Computed values

formula	symmetry	case	method	remark	axial ¹⁸³W hyperfine coupling b (A∥ = a + 2b) [MHz]
C	Fd-3m	W on C's site, charge -1, spin 1/2, about D2d symmetry, nucleus: W with 12 C at 1.86 to 2.60 Å, part of the defect and with the most spin	PBEsol on HSE06 geometries	transition-metal guests' couplings missed their lab check; the orbital term is left out, and may be large; the isotropic part lacks core polarization	23.1
ordered Hf₀.₅Zr₀.₅O₂	Pc	W_Hf–V_O, polar orthorhombic phase, Hf and Zr in alternate (001) planes, charge 0, spin 1, on the O site with 2 Hf and 2 Zr at a mean 2.19 Å, about C1 symmetry, nucleus: W with 6 O at 2.07 to 2.17 Å, part of the defect and with the most spin	DD-PBE0 on HSE06 geometries	transition-metal guests' couplings missed their lab check; the orbital term is left out, and may be large; the isotropic part lacks core polarization	7.36
monoclinic HfO₂	P2₁/c	W_Hf–V_O, charge -2, spin 1, on the O site with 3 Hf at a mean 2.08 Å, about C1 symmetry, nucleus: W with 4 O at 2.06 to 2.18 Å and 2 Hf at 2.75 to 2.77 Å, part of the defect and with the most spin	r2SCAN on HSE06 geometries	transition-metal guests' couplings missed their lab check; the ground state is unsure; the orbital term is left out, and may be large; the isotropic part lacks core polarization; in a test radical the isotropic part was over 25% off the all-electron value	10.6
tetragonal O₃SrTi	-	point defect W_Ti, charge +1, spin 1/2, about C1 symmetry, nucleus: W with 6 O at 1.88 to 1.97 Å, part of the defect and with the most spin	DD-PBE0 on HSE06 geometries	transition-metal guests' couplings missed their lab check; some of the distortion may be the host's own; the orbital term is left out, and may be large; the isotropic part lacks core polarization	-17.5